DFT results

Formula & Symmetry & Case & Functional & Result \\
\hline
Rb2VF2Cl4 & C2/m & - & PBEsol+DMFT & largest long-lived d-shell local moment in the paramagnetic state 1.064 Bohr magnetons; largest unscreened (instantaneous) d-shell local moment 1.589 Bohr magnetons \\
Y$_{2}$FeC$_{2}$ & C2/m, monoclinic & $\mathrm{V_{C}}^{0}$ (next to 2 Fe), 30-atom supercell & PBEsol+DMFT & largest long-lived d-shell local moment in the paramagnetic state 1.482 Bohr magnetons; largest unscreened (instantaneous) d-shell local moment 2.215 Bohr magnetons \\
PtZnCo$_{7}$ & Imm2, orthorhombic & - & PBEsol+DMFT & largest long-lived d-shell local moment in the paramagnetic state 0.892 Bohr magnetons; largest unscreened (instantaneous) d-shell local moment 1.634 Bohr magnetons; QP mass enhancement 2.352 \\
Heusler NbCo2Al & Fm-3m & - & PBEsol+DMFT & largest long-lived d-shell local moment in the paramagnetic state 0.547 Bohr magnetons; largest unscreened (instantaneous) d-shell local moment 1.707 Bohr magnetons; QP mass enhancement 2.016 \\
cadmium silicon phosphide chalcopyrite & - & Cd-site vanadium, on 1 of 10 sublattice sites & PBEsol+DMFT & largest long-lived d-shell local moment in the paramagnetic state 2.875 Bohr magnetons; largest unscreened (instantaneous) d-shell local moment 3.065 Bohr magnetons \\
MnTiF$_{6}$ (manganese(II) hexafluorotitanate) & Fm$\bar{3}$m, cubic & - & PBEsol+DMFT & largest long-lived d-shell local moment in the paramagnetic state 4.906 Bohr magnetons; largest unscreened (instantaneous) d-shell local moment 4.915 Bohr magnetons \\
HfCrFeAl (110) & F$\bar{4}$3m, cubic & 6.5 Å slab & PBEsol+DMFT & largest long-lived d-shell local moment in the paramagnetic state 3.530 Bohr magnetons; largest unscreened (instantaneous) d-shell local moment 3.761 Bohr magnetons \\
karrooite (magnesium dititanate) & - & - & PBEsol+DMFT & largest long-lived d-shell local moment in the paramagnetic state 0.045 Bohr magnetons; largest unscreened (instantaneous) d-shell local moment 1.166 Bohr magnetons \\